First-principles data

Rb5H3Cl2 [C2/m]
functional: r2SCAN+D4
formation energy: -1.06 eV/atom

TiCaSb2 [R3m], Ag substitutional on Ca (Ag_Ca), 1/7 substitution
functional: DFT (PBEsol)
substitutional energy: 2.27 eV

HfRh2Ga [I4/mmm], neutral Hf vacancy, 32-atom cell, from the pure elements
functional: DFT (r2SCAN)
energy of formation: 3.68 eV

Ni2Zr2GeSb [I-42d]
functional: r2SCAN+rVV10
formation energy: -0.78 eV/atom

Ta2CN [P3m1], (11-20) surface, 8.1 Å film
functional: DFT (PBEsol)
DOS near EF (about ±0.2 eV): 0.447 states/eV per atom

Al2NiIr2Ru3 [P4/mmm], (110) slab, 3.9 Å slab
functional: DFT (PBEsol)
work function Φ: 4.97 eV

ZnCdS2 [Pmm2]
functional: hybrid DFT (HSE06)
calculated largest gap near EF: 2.509 eV
calculated gap between the highest occupied and lowest unoccupied levels: 2.509 eV

PbSn3Te4 [Cmmm], Cu substituting for Sn (site 1 of 2), 1 in 12
functional: DFT (r2SCAN)
substitutional energy: 0.73 eV

PdSr2 [Pnma], (001) slab, 4.8 Å slab
functional: r2SCAN+SOC
remark: doubtful: it includes the strain energy of another functional's geometry
specific surface energy: 0.28 J m⁻²

Ti3ZrN4 [I4/mmm], (100) slab, 8.6 Å slab
functional: DFT (PBEsol)
specific surface energy: 1.47 J m⁻²

Cr3N [P312], neutral He interstitial, 24-atom cell, N-rich
functional: r2SCAN+rVV10
remark: doubtful: it includes the strain energy of another functional's geometry
energy of formation: 2.93 eV

Mg2Cd4TeSe5 [P1]
functional: hybrid DFT (HSE06)
mh* (harmonic average over directions): 0.361 m_0
mixing enthalpy with respect to Cc MgCd2Te3 and Cc MgCd2Se3: 11.56 meV/atom